Calculated properties

r2SCAN run on alpha-Al2O3, phosphorus atom occupying an aluminum lattice site (P_Al), in the q = +2 charge state finished: on-site IFC of P (softest axis) = 33.8 eV/Å², intermediate principal on-site spring constant k_mid of phosphorus = 36.8 eV/Å², largest eigenvalue of the on-site force-constant matrix of P = 36.8 eV/Å²
transition-state theory on r²SCAN+rVV10 run on bare GaN(10-10), etch step CH2F2(g) → CH2F (on 1 N) + F (on 1 Ga) (CH2F2 breaking its C-F bond), 0.99 nm² cell (remark: not checked against measurements) finished: log10(r/s⁻¹) for barrier crossing per vacant site from the gas at 1 Torr and 250 °C = -4.6, log10(r/s⁻¹) for barrier crossing per vacant site from the gas at 1 Torr and 600 °C = -1.7, decadic logarithm of the barrier-crossing rate constant in s⁻¹ from the adsorbed state at 25 °C = -9.8, decadic logarithm of the barrier-crossing rate constant in s⁻¹ from the adsorbed state at 250 °C = 0.0, decadic logarithm of the barrier-crossing rate constant in s⁻¹ from the adsorbed state at 600 °C = 5.2
rev-vdW-DF2 run on (2×1)-reconstructed Si(100) surface with each dimer capped by one OH and one H and all OH on the same side of the row, band of the bend of OH bonded to Si (one mode per cell) at the reacting site before the step O-H* + SiMe3(NMe2) → O-SiMe3* + HNMe2, simulation cell of 1.2 nm² (remark: not checked against measurements) finished: IR intensity per cell with the field normal to the surface = 18 km/mol
HSE06 (relaxed in HSE06) run on interstitial H in amorphous In-Zn oxide (In:Zn = 1:5), mean over samples (remark: a learned potential made the glass; not checked against measurements; the RPA puts such levels lower in energy) finished: (+1/-1) transition level below the conduction band minimum (most stable site for each charge state, hydride only for charge -1) = -0.90 eV
ωB97M-V//ωB97X-D3(BJ) run on gaseous AsOCl2, name: dichlorooxoarsenic (remark: not checked against measurements; spin-contaminated) finished: VIE = 10.67 eV
RPBE run on Al substituting for Si at the (211) twin boundary in C11b WSi2, 0.85 nm² per solute atom (remark: not checked against measurements) finished: energy of the solute at its most stable segregation site minus that on a substitutional site in bulk WSi2 = -0.52 eV
LDA run on NaCl-type MgO–CaO superlattice with (111) orientation, layers 1 and 1 cation planes thick, unstressed R-3m cell, pseudo-cubic axes ordered a ≤ b ≤ c, one domain at 0 K, strain held fixed (remark: not checked against measurements; r2SCAN+rVV10 misses the rise in permittivity seen in real (Be,Mg)O films) finished: mean out-of-plane relative permittivity over a field sweep of ±1 MV cm⁻¹ = 12.7, out-of-plane ΔP at E = 1 MV/cm = 1.03 μC cm⁻², stored energy density ∫E dP from 0 to 1 MV/cm normal to the layers = 0.51 J/cm³
B2GP-PLYP-D3(BJ)//ωB97X-D3(BJ) run on the gas-phase dissociative electron attachment e⁻ + iPrOH → CH3CHOH + CH3⁻, parent molecule: isopropanol (remark: not checked against measurements) finished: thermochemical reaction threshold ΔE(0 K) = 3.60 eV
LAK on r²SCAN geometries run on low-density non-crystalline InGaZnO4 (mass density 5.53 g/cm³), In atom (bonded to 5 O; 3.82 Å from the defect) at an O vacancy (charge +2; the missing O was bonded to 2 In and 2 Ga; nearest metals In at 2.3 Å, Ga at 2.5 Å, In at 2.6 Å, Ga at 3.0 Å and Ga at 3.3 Å) (remark: such values missed their lab check, which had only other elements; a learned potential made the glass) finished: ¹¹⁵In NMR quadrupolar coupling parameter C_Q = -242 MHz
ωB97M(2)//PBE0-D3(BJ) run on gas-phase reaction Ir(allyl)(CO)3 → Ir(CO)3 + allyl (remark: not checked against measurements) finished: enthalpy of bond dissociation at 298 K = 298.0 kJ/mol
r²SCAN on r²SCAN+rVV10 geometries run on Si32P4O74 model of phosphosilicate glass with one phosphorus atom per eight silicon atoms, reaction P-O + H2O → P-OH + H-O of one molecule with one P-O bond, at a single typical bond 1.54 Å long, where the attacked phosphorus has 4 P–O bonds and the leaving oxygen has 1 O–P and 1 O–Si bonds 157° apart (remark: barely checked against measurements; the glass is a bond-switching model; probably about 0.2 eV too low, to judge by coupled cluster on molecules; the highest of 2 saddles; the H passes by way of another atom; a higher saddle may lie on the way) finished: saddle-point energy (isolated molecule + pristine glass taken as zero) = 1.49 eV
scalar-relativistic r²SCAN run on isolated system of one neutral boron atom and one neutral tellurium atom, lowest electronic state found, unrestricted calculation finished: N_α − N_β at R = 0.15 Å = 1, N_α − N_β at R = 0.2 Å = 1, N_α − N_β at R = 0.25 Å = 1, N_α − N_β at R = 0.3 Å = 1, N_α − N_β at R = 0.35 Å = 1, N_α − N_β at R = 0.4 Å = 1
ωB97M-V/SMD//B3LYP-D4 with no outer waters run on solution-phase reaction C4H6O5 + [SiO2(OH)2]²⁻ → H2O + [Si(C4H3O5)(OH)3]²⁻ (solvent: water), ligand, in any protonation state: L-malate (remark: not checked against measurements, and ωB97M-V/SMD's mean absolute error on binding constants is 8.1 log units) finished: decadic logarithm of K_eq at 25 °C = 24.4, standard molar Gibbs energy of reaction at 25 °C = -139.2 kJ/mol
HISS run on O vacancy close to the o-Hf0.5Zr0.5O2(100)/a-SiO2 heterointerface, a-SiO2 side, 3.0 Å from interface 1, site with 2 Si nearest neighbors (remark: one site in one model; shallow levels aren't counted) finished: q_stable at E_F = E_VBM of orthorhombic Hf0.5Zr0.5O2 = 2 e, favoured charge state with the Fermi level at the conduction band edge of orthorhombic Hf0.5Zr0.5O2 = 0.00 e
r2SCAN run on InN in P63mc, hexagonal, Ge_N at the (0001) I2 stacking fault, in the q = -1 charge state (remark: not checked against measurements) finished: dopant segregation energy at the site closest to the fault plane, taken from the side of the polar fault with the lower dopant energy, negative values meaning segregation is favored = -0.089 eV
r²SCAN+rVV10 run on normal-density amorphous SiO2 generated by bond switching, one H2 molecule, most stable site in a single supercell, center 3.09 Å from the nearest unperturbed host atom, shortest guest–host distance d(H–O) = 2.74 Å, static (remark: the glass is a bond-switching model) finished: Bader charge q_mol of the molecule = 0.01 e, length of the intramolecular bond (r_intra) = 0.746 Å, greatest distance moved by any atom of the glass = 0.04 Å, energy cost of deforming the glass = 0.00 eV
RPBE run on Al3Zr in I4/mmm, Zr vacancy, D023 structure (remark: the same calculation in r2SCAN missed its lab check on diffusion in compounds) finished: migration barrier perpendicular to the c axis = 3.29 eV, E_a for diffusion in the a–b plane, formation energy included, stoichiometric material at 300 °C = 4.71 eV
PBEsol + Boltzmann transport with a constant mean free path run on Cs5Hg19 in I4/m, r2SCAN structure (remark: not checked against measurements) finished: three-axis-averaged transverse orbital Δρ/ρ(0) at Bℓ = 100 T nm (ℓ the mean free path) = 6.2 %, three-axis-averaged transverse orbital Δρ/ρ(0) at Bℓ = 1000 T nm (ℓ the mean free path) = 94 %, longitudinal Lorentz-force magnetoresistance Δρ/ρ_0 (three-axis mean, B × mean free path = 100 T nm) = 2.4 %, longitudinal Lorentz-force magnetoresistance Δρ/ρ_0 (three-axis mean, B × mean free path = 1000 T nm) = 27 %
r²SCAN ΔSCF on r²SCAN+rVV10 geometries run on bare RuAl(110), Cl atom (bonded to Ti, and to Ru of the surface; one of 4 alike) of intact adsorbed TiCl4, coverage 1.00 per nm² (remark: not checked against measurements; partly dissociated, with a bond stretched by over 18%; at best metastable, as a reacted form is lower) finished: BE(Cl 2p3/2) + Φ(adsorbate-free surface) − BE(Cl 2p3/2, Cl bonded to Ti in TiCl4 gas) = -2.81 eV, Cl 2p3/2 binding-energy shift excluding final-state relaxation, relative to Cl bound to Ti in gaseous TiCl4 and aligned to the vacuum level by adding the adsorbate-free work function = -0.45 eV, electronic relaxation part of the work-function-corrected chlorine 2p3/2 XPS shift vs. Cl attached to Ti in TiCl4 vapour (Φ of the adsorbate-free surface added) = -2.36 eV
r2SCAN run on CdS in F-43m, cubic, shear displacement of 1/2[110] across the (001) slip plane, cut between adjacent atomic planes with a spacing of 1.47 Å finished: modulus of the Burgers vector for this slip = 4.156 Å
r²SCAN+rVV10 run on zinc-blende-type AlN alloyed with Sc at a cation fraction of 12.5%, cell and ions relaxed to zero stress, single Al42Sc6N48 SQS cell finished: cell volume normalized per cation site = 21.70 Å3
a collision-limit estimate on CCSD(T)//PBE0-D3(BJ) run on the gas-phase reaction ReCp(C2H4)(CO)2 → ReCp(C2H4)(CO) + CO (remark: not checked against measurements) finished: log10 of the upper limit to the high-pressure-limit rate constant (s⁻¹) at 200 °C = -7.6, log10 of the upper limit to the high-pressure-limit rate constant (s⁻¹) at 300 °C = -3.1, log10 of the upper limit to the high-pressure-limit rate constant (s⁻¹) at 400 °C = 0.1
HSE06 on r²SCAN geometries run on C2/m β-Ga2O3 with 2.5% Si substitution on the Ga sublattice (9.5×10²⁰ dopants/cm³), periodic neutral impurity centers, 4 O in the first coordination shell, pristine r2SCAN lattice vectors, non-SOC calculation (remark: this method missed its lab check) finished: Fermi level position above the VBM = 5.104 eV, energy upshift ΔE of the fundamental absorption edge = 0.968 eV, m*_opt (electrons) = 0.406 mₑ, bare plasma energy = 1.80 eV
RPBE//rev-vdW-DF2 run on Rh(211) surface reaction step Al(CH3)3Cl(s) + Rh(PF3)2(s) → Rh(CH3)(PF3)2(s) + Al(CH3)2Cl(s), with (s) denoting an adsorbed surface species (remark: this method puts whole depositions too far uphill; a pose with a barely broken bond is lower) finished: energy of reaction with all species adsorbed separately = -0.62 eV